At the DFT-r2SCAN level, KClO4 (space group P41212) (no spin) shows a theoretical band gap of 6.61 eV. Experimentally, KClO4 (Pnma) has a band gap of 6.0 eV (approximate value).
At the DFT-r2SCAN level, YCu4Au (space group F-43m) shows a formation energy of -0.34 eV per atom.
At the DFT-HSE06 level, Sr2YPO6 (space group Fm-3m) shows a theoretical least direct gap of 6.31 eV.
At the r2SCAN+rVV10 level, I6K2Pd (space group I4/mmm) shows an energy above competing phases of 27 meV/atom.
According to r2SCAN+rVV10, AgGaP2S6 (space group P-31c) has a density of 3.50 g/cm³, an energy above competing phases of 19 meV/atom and a cohesive energy of 3.57 eV/atom.
At the DFT-PBE level, AgNaS (space group Fddd) shows a formation energy of -0.65 eV per atom.
According to DFT-r2SCAN, Co3GeSn2 (space group P6/mmm) has a formation energy of 0.09 eV per atom.
According to DFT-r2SCAN, SrNiCuGe2 (space group I-4m2) has a net magnetic moment of 0.00 μB per atom.